First-principles data

Crystal & Symmetry & Case & Method & Remark & Result \\
\hline
cubic Y$_{2}$O$_{3}$ & Ia-3 & zirconium-for-yttrium substitution adjacent to a zirconium-for-yttrium substitution, charge -1, spin 1/2, on the Y site with 6 O at a mean 2.28 Å and the Y site with 6 O at a mean 2.28 Å, about C1 symmetry, nucleus: O with 2 Zr at 2.16 to 2.33 Å and 2 Y at 2.27 to 2.30 Å, 2.16 Å from the atom with the most spin & r²SCAN on HSE06 geometries & in a test radical the isotropic part was over 25% off the all-electron value & isotropic part of the ¹⁷O hyperfine tensor -9.36 MHz; anisotropic part b of the ¹⁷O hyperfine interaction (A∥ = a$_{iso}$ + 2b) -3.73 MHz \\
a-ZrO$_{2}$/a-Al$_{2}$O$_{3}$ stack & - & Al atom (bonded to 3 O at 1.79 to 1.94 Å; 1.6 Å from the defect's centre; 4.1 Å into the amorphous Al2O3 from the interface) at an O vacancy (charge 0; 3.0 Å into the amorphous Al2O3 from the interface) in a stack & PBEsol ΔSCF on HSE06 geometries & atoms' shifts narrowly missed their lab check; one small model of the interface; the frozen core made Al's shifts 12% off in test molecules & Al 2p core-level shift with respect to the mean binding energy in the interior of a-Al$_{2}$O$_{3}$ without the defect -1.25 eV; aluminum 2p chemical shift excluding final-state screening, referred to the average photoemission line inside the amorphous Al$_{2}$O$_{3}$ film without the defect -0.51 eV; core-hole relaxation contribution to the Al 2p chemical shift vs. the defect-free a-Al$_{2}$O$_{3}$ interior average -0.74 eV \\
amorphous gallium-zinc oxide (1:1 Ga:Zn) & - & Zn atom (with a share of the trapped electrons; neighbours O at 1.94, 1.94 and 2.03 Å; nearest metal Ga at 2.36 Å; 5.75 Å from the defect) at interstitial H (charge -1; as a hydroxyl; nearest metals Ga at 2.4 Å, Zn at 2.5 Å, Zn at 2.5 Å, Ga at 2.8 Å and Ga at 3.0 Å) & r2SCAN & such values missed their lab check; a learned potential made the glass; metals trap two of the electrons & C_Q(⁶⁷Zn) 15.9 MHz; η$_{Q}$ 0.51 \\
gaseous SO2(OH) & - & name: hydroxodioxosulfur & binary-encounter-Bethe (BEB) theory on G0W0 levels//ωB97X-D3(BJ) & not checked against measurements & total ionization cross section at an incident electron energy of 100 eV 7.48 Å²; total ionization cross section at an incident electron energy of 200 eV 6.46 Å²; total ionization cross section at an incident electron energy of 500 eV 4.05 Å²; total ionization cross section at an incident electron energy of 1000 eV 2.52 Å² \\
SiO$_{2}$ on strained Si$_{0.5}$Ge$_{0.5}$(001), lattice-matched in-plane to Si & - & Si dangling bond (backed by two Si and one Ge, a centre of the Pb family) near the interface, 0.9 Å into the Si0.5Ge0.5 from interface 1, total charge 0, reaction: Si• + H2O → Si-OH + H & r²SCAN+rVV10 & one path at one site in one model; the bonds that change differ from those named; the released atom ends up bonded, not free; may include a change elsewhere in the stack; not checked against measurements & energy of the transition state with respect to the neutral dangling bond plus free H$_{2}$O 0.49 eV; relative energy of the final state (zero: separated neutral dangling bond and H$_{2}$O gas molecule) -0.64 eV \\
PF3 adsorbed on Al-terminated Ni2Al3(10-11) & - & - & optB88-vdW//rev-vdW-DF2 & the same calculation in rev-vdW-DF2 missed its lab check on binding energies; an adsorbate has partly split; some starts fell apart, so it may be short-lived & adsorption Gibbs free energy ΔG$_{ads}$(T, p) at T = 200 °C and p = 10 Pa, harmonic approximation -0.70 eV; adsorption Gibbs free energy ΔG$_{ads}$(T, p) at T = 300 °C and p = 10 Pa, harmonic approximation -0.46 eV; adsorption Gibbs free energy ΔG$_{ads}$(T, p) at T = 400 °C and p = 10 Pa, harmonic approximation -0.22 eV \\
the second intermediate in the aqueous cleavage of the Si-Si bond of SiH(OSiH3)(SiH3)-SiH3 (a cluster model of silicon's native oxide) by NH2O⁻ & - & 3 further explicit waters, etchant at 1 mol/L, associative path; at this point: with the bond broken and a new group on the center & ωB97M-V/SMD//B3LYP-D4 & - & Si-Si Wiberg bond order (bond to the leaving group) 0.12; IAO net charge q(Si) of the central atom 1.16 e; IAO atomic charge on the departing Si atom -0.27 e \\
amorphous gallium-zinc oxide (1:5 Ga:Zn) & - & O atom (bonded to 1 Ga and 3 Zn at 1.88 to 2.07 Å), defect-free, melt-quenched sample 5 & HSE06 on r²SCAN geometries & such values missed their lab check; a learned potential made the glass & oxygen-17 quadrupolar coupling C_Q -2.76 MHz \\
Ge & - & substitutional gallium adjacent to substitutional nitrogen, at the measured lattice, charge 0, C3v symmetry, local vibrational mode: the highest of 2, 2-fold degenerate & PBEsol & - & harmonic wavenumber for a supercell of 64 lattice sites with single-k-point sampling 403 cm⁻¹ \\
substitutional iron (Fe_Ga) with additional hydrogen near the a-SiO$_{2}$/a-InGaZnO$_{4}$ heterointerface & - & at a depth of 2.6 Å in amorphous InGaZnO$_{4}$ from interface 1 & TASK & one site in one model; one charge is only metastable; the glass itself may hold the carrier; not checked against measurements & trap energy E$_{T}$ − E$_{V}$ for the +1/0 transition, with respect to the a-InGaZnO$_{4}$ valence band 2.98 eV \\
SiH$_{3}$Cl_ad on the Si termination of tetragonal MoSi$_{2}$(112) already bearing Br adatoms at an areal density of 6.5 nm⁻² & - & 1.24 nm² surface supercell & rev-vdW-DF2 & the surface itself rearranges; the layer has a lower arrangement that the search missed & net atoms-in-molecules (AIM) charge of the adsorbate -0.02 e; change in surface work function after adsorption 0.12 eV; top harmonic vibrational frequency of the adsorbed species 2208 cm⁻¹ \\
gas-phase dissociative ionization e⁻ + SbCl2(NEtMe) → SbCl2 + NEtMe⁺ (rearranged) + 2 e⁻ & - & - & ωB97M-V//ωB97X-D3(BJ) & not checked against measurements & thermodynamic energy threshold E$_{thr}$ at 0 K 7.54 eV \\
silanol-terminated SiO$_{2}$ (α-cristobalite, (101) face) with 4.9 single ≡Si–OH sites per nm² & - & O atom (in C3H9O4Si; bonded to C and Si; accepting an H bond from O) of the adsorbed product of the step O-SiMe2(OMe)* + O3 → O-SiMe(OMe)(OOOMe)* (earlier: SiMe2(OMe)2 binds at O-H and loses OMe as MeOH), 0.61 nm⁻² coverage & HSE06 ΔSCF on r²SCAN+rVV10 geometries & its lab check passed, but had no case like this; the product may have lower forms & binding energy E$_{b}$ of the oxygen 1s level with respect to the vacuum level of the surface without adsorbates (calibrated to one measured line) 538.54 eV; O 1s chemical shift referenced to the substrate's own O 1s line 0.58 eV \\
a-In–Ga–Zn–O with cation ratio In:Ga:Zn = 3:2:1 & - & hydroxyl's H at interstitial H (charge +1) & r2SCAN & such values missed their lab check, which had only other elements; a learned potential made the glass; some sites include a lasting rearrangement of the glass & arithmetic mean of the ²H C_Q magnitudes at the 8 sites where the O carrying the H is bound to 2 In and 1 Ga 0.233 MHz; arithmetic mean of the ²H C_Q magnitudes at the 4 sites where the O carrying the H is bound to 2 In and 1 Zn 0.244 MHz; arithmetic mean of the ²H C_Q magnitudes at the 5 sites where the O carrying the H is bound to 1 In and 1 Ga 0.197 MHz \\
intermediate in the aqueous cleavage of the Si-C bond of Si(OH)3-CH2Si(OH)3 (a cluster model of SiC or SiCO) by water & - & 3 further explicit waters, in pure water, associative path; at this point: adduct & ωB97M-V/SMD//B3LYP-D4 & - & Wiberg bond index of the Si–C bond to the leaving group 0.71; IAO net charge q(Si) of the central atom 1.78 e; IAO atomic charge on the departing C atom -1.18 e \\
wurtzite AlN & P63mc & Ca on Al's site next to Hf on Al's site, charge +1, spin 1/2, about C1 symmetry, nucleus: Al with 4 N at 1.85 to 1.90 Å, 1.9 Å from the atom with the most spin, the lower in isotropic coupling's size of 2 such & DD-PBE0 on HSE06 geometries & - & ²⁷Al C$_{Q}$ 6.01 MHz; net spin within the atom's Voronoi cell -0.004 electrons \\
oxygen interstitial near the heterointerface of an amorphous Al$_{2}$O$_{3}$ film on amorphous SiO$_{2}$ & - & 0.5 Å from interface 2 on the a-Al$_{2}$O$_{3}$ side, q = +1: 1 O + 1 Si neighbours, q = -2: 1 Al + 1 Si neighbours & TASK & one site in one model; the defect moves or rebonds away from this site; the same calculation in HSE06 missed its lab check & effective correlation energy U (negative for negative-U behavior), charge state -1 0.44 eV \\
clean Re(0001) single-crystal surface & - & ordered monolayer of the amine C12H27N (R-NH2 → RNH2*, R = dodecyl), packing density 4.36 molecules/nm², 2 per supercell & optB88-vdW on rev-vdW-DF2 geometries & not checked against measurements & reaction energy per molecule relative to the uncoated surface and gas-phase molecules (negative = favorable) -2.30 eV \\
a-In–Ga–Zn–O with cation ratio In:Ga:Zn = 1:4:1 & - & hydroxyl's O at interstitial H (charge +1) & LAK with a full core hole on r²SCAN geometries & such values missed their lab check; a learned potential made the glass; some sites include a lasting rearrangement of the glass & mean change in the oxygen K-edge X-ray absorption onset energy of the same atom on introducing the defect (32 sites) 1.90 eV; shift in the O K-edge onset energy relative to the same atom in the defect-free structure, lowest value among 32 sites 1.17 eV; change in onset energy of an atom's O K-edge absorption on introducing the defect, highest of 32 sites 2.52 eV; 1σ dispersion of the change in onset position of the oxygen K absorption edge over 32 sites 0.35 eV; shift of the O K-edge absorption onset relative to the same atom without the defect, mean over the 7 sites bonded to 2 Ga 1.69 eV; ΔE$_{onset}$ at the O K absorption edge (same atom, with defect minus without), mean over the 6 sites with 1 Ga + 1 Zn coordination 2.04 eV \\
GaP & - & mercury-for-gallium substitution, charge 0, spin 1/2, about Cs symmetry, nucleus: P with 3 Ga at 2.33 to 2.34 Å and 1 Hg at 2.54 Å, with the most spin & PBEsol on HSE06 geometries & probably depends on the cell's size; sensitive to the k-mesh; the isotropic part lacks core polarization; in a test radical the isotropic part was over 25% off the all-electron value & ³¹P Fermi contact hyperfine constant 40.0 MHz; anisotropic part of the ³¹P hyperfine tensor, (A∥ − a$_{iso}$)/2 43.8 MHz \\
Co & P6$_{3}$/mmc & cleavage fracture on (11-20) planes, interlayer spacing 1.23 Å at the cleavage plane & PBEsol & not checked against measurements & ideal work of separation to form two surfaces relaxed with (1×1) periodicity 5.91 J/m^2; unrelaxed cleavage energy (total for both faces) 6.09 J/m^2; critical cleavage stress σ$_{c}$ for rigid separation 37.7 GPa; critical opening δ$_{c}$ at peak cohesive stress 0.56 Å; unrelaxed cleavage energy per broken bond 0.53 eV \\
O vacancy near the a-Al$_{2}$O$_{3}$/c-In$_{2}$O$_{3}$(001) (bixbyite) interface & - & 0.0 Å into the amorphous Al2O3 from interface 2, at a site bonded to 2 Al + 2 In, Fermi level at the VBM of bixbyite In2O3, against O2 molecules & r2SCAN & one site in one model; a nearby site is lower; a lower state of another sort isn't counted; not checked against measurements & formation energy (q = +1) 3.27 eV \\
elementary step Ir(cyclo[CCH$_{2}$CH$_{2}$CHCHCH$_{2}$CH$_{2}$CH])(ads) → Ir(ads) + cyclo[CCH$_{2}$CH$_{2}$CHCHCH$_{2}$CH$_{2}$CH](ads) on Ir(111) at an N precoverage of 3.9 nm⁻² & - & 1.03 nm² surface supercell & RPBE//rev-vdW-DF2 & this method puts whole depositions too far uphill; the layer rearranges into a higher form than its reference, and a lower one may exist & reaction energy with each species adsorbed separately 1.75 eV \\
w-AlN(0001) capacitor (Al(111) electrodes, shorted, V = 0) & - & 8 cation planes thick, fcc Al strained to fit the film, abrupt single-domain model, polarized from bottom to top, with one N vacancy in the layer of cation plane 6 from the bottom, one per 58 Å², neutral cell & PBEsol with a finer k-mesh on r²SCAN+rVV10 geometries & not checked against measurements; an electrode reconstructed & uncorrected E$_{vac}$ relative to N$_{2}$ at 0 K 5.15 eV \\